* Cd₂SSe in Cm: HSE06 mean bond length at the Cd site for 4-fold coordination 2.606 angstrom
* PbCs₂ClI₃Br₂ in Fmm2: LDA ΔHf -1.38 eV/atom